First-principles data

* Sb at the (10-12)[1-210] symmetric tilt grain boundary in hcp Ru, substituting for Ru 1.3 Å from the boundary plane, one solute atom per 0.69 nm²: r2SCAN meta-GGA (remark: this method missed its lab check) segregation energy from a substitutional site in bulk Ru (negative if bound) -0.20 eV
* P-segregated Ru(0001)/TiN(001) coincidence interface, one solute per 1.01 nm² of interface, lattice-matched at 16:11 surface cells with a 4.3° twist, mismatch strain of 3.1% and -0.2% taken up by TiN: DFT (PBEsol) (remark: not checked against measurements; an idealized interface, with no sites tried inside the TiN) segregation energy from a substitutional site in bulk Ru (negative if bound) (most stable site) -2.02 eV